Computed values

formula & space group & method & remark & highest-frequency Γ mode without LO–TO splitting [cm⁻¹] \\
\hline
ZrGeSi$_2$O$_8$ & P2/m, monoclinic & MACE-MPA-0+D3(BJ) (machine-learned potential) & without LO-TO splitting & 860 \\